## thermally activated (plasma-free) ALD of IrAl on IrAl(110) exposing both Al and Ir, half-cycles in the order Ir(CH2CHCH2)(CO)3, AlH(CH3)2, doses: 10 Pa for 2 s then 100 Pa for 10 s, with 5 s purges
a mean-field microkinetic model on optB88-vdW//rev-vdW-DF2 (worse than guessing on published processes) results
remark: this model missed its lab check; growth from the precursor alone may be false; the model has no sink for the precursor's carbon, so any that stays limits growth; no growth of IrAl, with solid C favoured; that may be false, as this functional puts deposition too far uphill; not yet steady
net Al gain per ALD cycle at a substrate temperature of 100 °C: 0.00 atoms/nm²
net Ir gain per ALD cycle at a substrate temperature of 100 °C: 0.021 atoms/nm²

## thermal ALD of CuAl2 on Al-terminated θ-CuAl2(001) from [Cu(Me-amd)]2, then AlCl3, then H2, doses: 10 Pa for 2 s then 100 Pa for 10 s then 100 Pa for 10 s, with 5 s purges, Me-amd: N,N'-dimethylacetamidinate
a mean-field microkinetic model on rev-vdW-DF2 (worse than guessing on published processes) results
remark: this model missed its lab check; growth from the precursor alone may be false; the precursor already loosens a ligand as it lands; the model has no sink for the precursor's carbon, so any that stays limits growth; saturation is unsure, as dense layers rebuild the surface; no growth of CuAl2; that may be false, as this functional puts deposition too far uphill
net Al gain per ALD cycle at a substrate temperature of 300 °C: 0.00 atoms/nm²
net Cu gain per ALD cycle at a substrate temperature of 300 °C: 0.00 atoms/nm²
net Al gain per ALD cycle at a substrate temperature of 400 °C: 0.00 atoms/nm²
net Cu gain per ALD cycle at a substrate temperature of 400 °C: 0.00 atoms/nm²

## thermally activated (plasma-free) ALD of NiAl on NiAl(110) exposing both Al and Ni, half-cycles in the order Ni(CH2CHCH2)2, AlH(CH3)2, doses: 10 Pa for 2 s then 100 Pa for 10 s, with 5 s purges
a mean-field microkinetic model on RPBE//rev-vdW-DF2 (worse than guessing on published processes) results
remark: this model missed its lab check; growth from the precursor alone may be false; the model has no sink for the precursor's carbon, so any that stays limits growth; saturation is unsure, as dense layers rebuild the surface; no growth of NiAl, with solid C favoured; that may be false, as this functional puts deposition too far uphill; not yet steady
net Al gain per ALD cycle at a substrate temperature of 300 °C: 0.022 atoms/nm²
net Ni gain per ALD cycle at a substrate temperature of 300 °C: 0.00 atoms/nm²

## thermal ALD of TiAl on Al-terminated γ-TiAl(110) from Ti(N(CH3)2)3Cp, then AlI3, then H2, doses: 10 Pa for 2 s then 100 Pa for 10 s then 100 Pa for 10 s, with 5 s purges
a mean-field microkinetic model on rev-vdW-DF2 (worse than guessing on published processes) results
remark: this model missed its lab check; the model has no sink for the precursor's carbon, so any that stays limits growth; saturation is unsure, as dense layers rebuild the surface; no growth of TiAl, with solid TiC favoured; that may be false, as this functional puts deposition too far uphill; not yet steady
net Al gain per ALD cycle at a substrate temperature of 100 °C: 0.0075 atoms/nm²
net Ti gain per ALD cycle at a substrate temperature of 100 °C: -0.0059 atoms/nm²
net Al gain per ALD cycle at a substrate temperature of 200 °C: 0.00 atoms/nm²
net Ti gain per ALD cycle at a substrate temperature of 200 °C: -0.0055 atoms/nm²